Calculated properties

| formula | symmetry | case | expt. | theory | calculated smallest direct gap [eV] |
|---|---|---|---|---|---|
| ordered InP0.5As0.5 | P3m1, trigonal | - | - | revTPSS | 0.218 |
| Mg1 O2 Pb1 | P4mm, tetragonal | - | - | DFT (LDA) | 2.321 |
| InGaO3 | Cm | -1.5% uniaxial strain along [010] | unstrained InGaO3 (β-Ga2O3 type, C2/m): band gap 3.3 eV (approximate) | PBE0@PBE | 3.877 |
| Hf3ZrS5Se3 | Pm | +3% uniaxial strain along [100] | - | PBE+D3(BJ) | 0.494 |